Simulation summary

According to r2SCAN+rVV10, Si2H6 adsorbed on the clean, buckled-dimer Ge(100)-p(2×2) surface (adsorbed as the whole molecule, 0.78 per square nanometre) (remark: at best metastable, as a reacted form is lower in r2SCAN+rVV10) has a minimum H-Ge distance between adsorbate H and surface Ge of 1.96 angstrom, a maximum change in Si–H bond length upon adsorption of 0.054 angstrom and a largest Si-Si bond length change upon adsorption of 0.005 angstrom.